DFT results

Compound & Space group & Method & Result \\
\hline
KTiCl3 & P63/mmc & DFT (r2SCAN) & maximum on-site magnetic moment 1.35 μB; net magnetization 0.00 T \\
Mn₉Pt₈B₂ & Cmmm & DFT (r2SCAN) & maximum on-site magnetic moment 4.06 μB; net magnetization 0.00 T; magnitude of the spin polarisation of the Fermi-level density of states 0.0 %; ferromagnetic stabilization energy relative to the lowest competing magnetic order -77 meV per magnetic atom \\
NaLaMn₂O₆ & R32 & r2SCAN+U & maximum on-site magnetic moment 2.51 μB; net magnetization 0.00 T; ferromagnetic stabilization energy relative to the lowest competing magnetic order -43 meV per magnetic atom \\
YSc₂Ge & P4/mmm & DFT (r2SCAN) & maximum on-site magnetic moment 0.24 μB; net magnetization 0.00 T; magnitude of the spin polarisation of the Fermi-level density of states 0.0 %; ferromagnetic stabilization energy relative to the lowest competing magnetic order -2 meV per magnetic atom \\